{"formula": "RaSmCdPSe2", "sg": "Pnma", "xc": "r2SCAN+rVV10", "shear modulus [GPa]": 29, "Young's modulus [GPa]": 72}